We ran r2SCAN on orthorhombic Al$_4$PtNi$_3$ (Pmmm, #47) and found that its E$_{form}$ is -0.7 eV/atom.
We ran r2SCAN on trigonal Pt$_3$WS$_8$ (P-3m1, #164) (remark: doubtful: it includes the strain energy of another functional's geometry) and found that its E$_{form}$ is -0.5 eV/atom.
We ran SCAN+rVV10 on NaLiSe (P42/mmc) and found that its E$_{form}$ is -1.3 eV/atom.
We ran LDA on RbKZn₂Bi₂ intermetallic (P-3m1) and found that its E$_{form}$ is -0.2 eV/atom.
When monoclinic Tl$_2$Li$_2$STe$_3$ (C2, #5) is calculated with MACE-MPA-0 (machine-learned potential), the E$_{form}$ is -0.5 eV/atom.
We ran r²SCAN+D3(BJ) on trigonal Ti$_3$SeO$_5$ (P31m, #157) and found that its E$_{form}$ is -2.8 eV/atom.
We ran PET-OMAD-S (machine-learned potential) on MgTaPd6 (P4/mmm) and found that its E$_{form}$ is -0.6 eV/atom.
We ran rev-vdW-DF2 on MgGeAs2 (I-42d) (remark: doubtful: it includes the strain energy of another functional's geometry) and found that its E$_{form}$ is -0.3 eV/atom.
When KAuH2 (Immm) is calculated with PET-OMAD-S (machine-learned potential), the E$_{form}$ is -0.1 eV/atom.
We ran PET-OMAD-S (machine-learned potential) on CuHg2BS4 (I-4) and found that its E$_{form}$ is -0.3 eV/atom.
We ran BLYP on trigonal RhNaRb$_2$H$_6$ (P-3m1, #164) and found that its E$_{form}$ is -0.4 eV/atom.
We ran rMS-RPBEl on hexagonal GaCuZr$_4$C$_2$ (P-6m2, #187) (remark: doubtful: it includes the strain energy of another functional's geometry) and found that its E$_{form}$ is -0.6 eV/atom.